formula; symmetry; theory; principal component of the electric field gradient at the carbon site [×10²¹ V/m²]; (Vxx − Vyy)/Vzz at the C site; principal component of the electric field gradient at the selenium site [×10²¹ V/m²]; (Vxx − Vyy)/Vzz at the Se site
ordered Sc3CSe0.5S1.5; C2/m; DFT (r2SCAN); -0.42; 0.30; 4.23; 0.33